{"compound": "Ga2ZnGeN4", "space_group": "I-4, tetragonal", "system": "temperature: 300", "method": "Boltzmann equation in r2SCAN", "average κ_L at 300 K (BTE, r2SCAN) [W/(m·K)]": 87.19, "r2SCAN phonon thermal conductivity κ_ph in the direction of poorest heat conduction at 300 K [W/(m·K)]": 86.0, "κ_L,max/κ_L,min at 300 K (r2SCAN, BTE)": 1.03, "average phonon broadening relative to mode frequency at 300 K from the BTE with the r2SCAN functional [%]": 0.32, "proportion of κ_L due to wave-like phonon tunnelling at 300 K (Boltzmann equation, r2SCAN) [%]": 0.14}
{"compound": "Ti7MnPb8O24", "space_group": "P4mm, tetragonal", "method": "r2SCAN", "density ρ [g cm⁻³]": 7.84, "formation energy with respect to competing phases [meV atom⁻¹]": 18, "cohesive energy [eV/atom]": 5.60}
{"compound": "In2AgNaO4", "space_group": "P63/mmc, hexagonal", "method": "r2SCAN", "V/N [Å^3/atom]": 13.5}
{"compound": "Sr4CdSi7", "space_group": "P-6m2", "method": "r2SCAN", "V/N [Å^3/atom]": 23.8}